formula & symmetry & functional & formation energy [eV/atom] \\
\hline
Cs2ZnO2 & P21/c & r2SCAN & -1.43 \\
NdAsS & #62 & r2SCAN & -1.81 \\
Y8Ge3PS4 & R-3m & r2SCAN & -1.82 \\
Rb2B2P2O9 & #2 & r2SCAN & -2.50 \\